Simulation summary

Task: estimate the r2SCAN result for the (10-11) surface of RhPt [R-3m] (9.4 Å film).
Answer: DOS within ~0.2 eV of E_F 1.708 states/eV per atom